Formula; Theory; Remark; Glass-limit thermal conductivity at 300 K from Cahill's formula [W/mK]; Cahill-Pohl minimum thermal conductivity at high temperature [W/mK]; Longitudinal speed of sound [km s⁻¹]; Transverse sound speed cT [km s⁻¹]
a-GaGeS (atomic ratio Ga:Ge:S = 16:50:34); r2SCAN+rVV10; "a learned potential made the glass; its conductivities tend to be high"; 0.61; 0.64; 4.27; 2.49